According to DFT (r2SCAN), the orthorhombic TiBa2S3Se(010) surface [Immm] (slab thickness = 4.9 Å) has a calculated min. direct gap of 1.647 eV. At the hybrid DFT (HSE06) level, the monoclinic Cu2ThBa2Se5(010) surface [C2/m] (slab thickness = 6.3 Å) shows a calculated min. direct gap of 1.086 eV. At the HISS+SOC level, the orthorhombic SnGeTe2(100) surface [Fdd2] (slab thickness = 19.4 Å) shows a calculated min. direct gap of 0.569 eV. At the hybrid DFT (HSE06) level, the monoclinic Cu2GeO3(010) surface [Cc] (slab thickness = 5.3 Å) shows a calculated min. direct gap of 2.403 eV. At the hybrid DFT (HSE06) level, the orthorhombic HfBa2OS3(010) surface [Immm] (slab thickness = 5.0 Å) shows a calculated min. direct gap of 3.736 eV. At the WC level, the (11-20) surface of CsAuF6 [R-3] (11.9 Å film) shows a calculated min. direct gap of 2.372 eV. According to GW (G₀W₀@PBEsol), the monoclinic Al3InP4(010) surface [Cm] (slab thickness = 5.9 Å) has a calculated min. direct gap of 2.559 eV. At the hybrid DFT (HSE06) level, the monoclinic TiSnO3(010) surface [P21/m] (slab thickness = 7.5 Å) shows a calculated min. direct gap of 3.824 eV. At the HISS level, the rhombohedral AgMgCl3(11-20) surface [R-3] (slab thickness = 6.5 Å) shows a calculated min. direct gap of 5.341 eV. At the vdW-DF-C09 level, the orthorhombic KCNS(010) surface (slab thickness = 9.9 Å) shows a calculated min. direct gap of 4.245 eV. At the DFT-LDA level, the trigonal Zn3CdS2Te2(11-20) surface [P3m1] (slab thickness = 6.2 Å) shows a calculated min. direct gap of 1.766 eV. At the HISS+SOC level, the monoclinic BiSb3Se6(100) surface [P21/m] (slab thickness = 11.4 Å) shows a calculated min. direct gap of 1.197 eV. According to r2SCAN+D3(BJ), monoclinic TiHf3S5Se3 [Cm] has a calculated min. direct gap of 0.758 eV. According to DFT (r2SCAN), the orthorhombic silver thioarsenate(100) surface [Pmn21] (slab thickness = 11.6 Å) has a calculated min. direct gap of 1.412 eV. At the r2SCAN+D3(BJ) level, a 2D slab of monoclinic Sn3GeS4Se4 [Pm] (1-layer) shows a calculated min. direct gap of 0.864 eV. At the HSE12s+SOC level, rhombohedral CoI3 [R-3] shows a calculated min. direct gap of 1.552 eV.